crystal, space group, theory, remark, heat of formation [eV per atom]
KBaBi, "F-43m, cubic", WC, -, -0.7
Co₂Pt₂Al, "C2/m, monoclinic", optB88-vdW, doubtful: it includes the strain energy of another functional's geometry, -0.4